Simulation summary

According to HSE06 hybrid DFT, Fe5Si [Cmmm] has an average volume per atom of 12.3 Å^3/atom.
According to PET-OMAD-S (machine-learned potential), Pb5SSe3Te [I4mm] has an average volume per atom of 29.0 Å^3/atom.
At the r2SCAN meta-GGA level, Zn2Hg2S3Se [P3m1] (remark: without LO-TO splitting) shows a maximum zone-center phonon frequency (no LO-TO splitting) of 332 cm^-1.
At the r2SCAN+D3(BJ) level, GaTe [R-3m] (-0.75% uniaxial strain along [11-20]) shows a strain energy of 0.386 meV per atom and a σ (uniaxial, tension positive) of -0.545 GPa.
According to PBEsol+D3(BJ), Sr2SnO4 [P21/m] (remark: doubtful: it includes the strain energy of another functional's geometry) has a formation enthalpy of -2.35 eV/atom.
At the HSE06 hybrid DFT level, Ni3Ti2ZrSi3 [P3m1] ((0001)-plane biaxial strain: +1.5%) shows a calculated Eg^dir of 1.448 eV.
At the r2SCAN meta-GGA level, LaTeF [P63/mmc] shows a formation enthalpy of -3.06 eV/atom.
According to GGA-PBEsol, TlY2RbSe4 [P-6m2] (remark: without LO-TO splitting) has a maximum zone-center phonon frequency (no LO-TO splitting) of 226 cm^-1.
According to r2SCAN+SOC, Sc2HfVO [P4/mmm] (remark: not the ground state) has a density of states within about 0.2 eV of the Fermi energy of 0.747 states/eV per atom, a maximum site-projected spin moment of 2.048 μB and a maximum absolute m_orb over all atomic sites of 0.100 μB.
According to HSE06 hybrid DFT, GaAlB2N4 [R3m] has a calculated Eg^dir of 5.037 eV.
According to SOGGA, Cd4MgAgLa [P4/mmm] (remark: without LO-TO splitting) has a maximum zone-center phonon frequency (no LO-TO splitting) of 200 cm^-1.
At the WC level, TaNbW2C3 [R3m] (remark: doubtful: it includes the strain energy of another functional's geometry) shows a formation enthalpy of -0.28 eV/atom.